DFT results

RbCa2Cl5 (Immm), at 4.5 GPa by ωB97X -> calculated energy band gap 11.39 eV